First-principles data

Formula & Case & Functional & Remark & Reaction energy per molecule, averaged over the layer [eV] \\
\hline
hydroxylated monoclinic HfO2(-111), with 2.3 terminal OH and 2.3 bridging OH per nm² & full inhibitor layer of (dimethylamino)trimethylsilane (bound by SiMe3(NMe2) + H* → SiC3H9* + C2H7N), 1.31 nm² cell, 3.1 molecules per nm² & HSE06-D3(BJ)//r2SCAN+rVV10 & r2SCAN+rVV10 missed its lab check on layers' densities and losses & -1.16 \\
Mo(110)-(2×1)-O (0.5 ML, threefold hollow sites) & full inhibitor layer of aniline (bound by aniline → C6H6N* + ½ H2), 3.9 molecules per nm² in a 1.82 nm² surface cell & optB88-vdW//r2SCAN+rVV10 & r2SCAN+rVV10 missed its lab check on layers' densities and losses & -1.26 \\